Q: What does r²SCAN+rVV10 give for the reaction MoO2Cl2 → MoO2Cl* + Cl* (dissociative adsorption) on bare InP(110) (1.47 nm² cell)?
A: The length of the new Mo-P bond in the product is 2.35 Å and the length of the new Cl-In bond in the product is 2.38 Å.